TaVN in P4/nmm | PET-OMAD-S (machine-learned potential) | lowest zone-centre optic mode frequency (negative when imaginary) 104.0 cm⁻¹